Hf3TiO8 (P-4m2) by PBE (remark: doubtful: it includes the strain energy of another functional's geometry) → formation energy -3.38 eV/atom
TiW3 (Cmmm) by SevenNet-0 (machine-learned potential) → formation energy -0.09 eV/atom
Mg2CuO3 (Immm) by PW91 (remark: doubtful: it includes the strain energy of another functional's geometry) → formation energy -1.75 eV/atom
LaRhGe3 (I4mm) by r2SCAN → formation energy -0.81 eV/atom
GeSn5O6 (Cm) by PBE → formation energy -1.25 eV/atom
ordered In0.6Al0.4P (R3m) by MACE-MPA-0 (machine-learned potential) → formation energy -0.36 eV/atom
Ta2NbC3 (Immm) by LAK (remark: doubtful: it includes the strain energy of another functional's geometry) → formation energy -0.66 eV/atom
AuGaTe2 (R-3m) by PBE → formation energy -0.12 eV/atom
RbCuO (I4/mmm) by PBE+D3(BJ) (remark: doubtful: it includes the strain energy of another functional's geometry) → formation energy -0.93 eV/atom
La2FeAlO6 (R-3) by PBE → formation energy -2.78 eV/atom
ordered In0.25Ga0.75Sb (R3m) by PBE → formation energy -0.15 eV/atom
bulk Janus 3R-MoSSe by PBE+D3(BJ) → formation energy -0.85 eV/atom
Hf2ZrNbO8 (Pmm2) by PBE → formation energy -3.19 eV/atom
InGaS2 (I4/mcm), started as P4/ncc by LDA (remark: doubtful: it includes the strain energy of another functional's geometry) → formation energy -0.69 eV/atom
Fe5CuSe6 (R-3) by PBE → formation energy -0.10 eV/atom
ordered LiTa0.5Nb0.5O3 (R-3) by PBEsol (remark: doubtful: it includes the strain energy of another functional's geometry) → formation energy -2.66 eV/atom
SnGe (P63/mmc) by PBE → formation energy 0.19 eV/atom
V3CdN (Pm-3m) by PBEsol (remark: doubtful) → formation energy -0.48 eV/atom
SnPbHf2O6 (Amm2) by r2SCAN → formation energy -2.80 eV/atom
ordered In0.25Ga0.5Al0.25P (Cm) by PBEsol → formation energy -0.37 eV/atom
ordered GaTe0.375Se0.375S0.25 (Pm) by PET-MAD-S 1.6+D3(BJ) (machine-learned potential) → formation energy -0.60 eV/atom
Ta2W3CN4 (I4/mmm) by PBE (remark: doubtful: it includes the strain energy of another functional's geometry) → formation energy -0.32 eV/atom
MoGeSi (I4mm) by vdW-DF-cx (remark: doubtful: it includes the strain energy of another functional's geometry) → formation energy -0.31 eV/atom
Na2VF6 (P-31m) by PBE → formation energy -2.86 eV/atom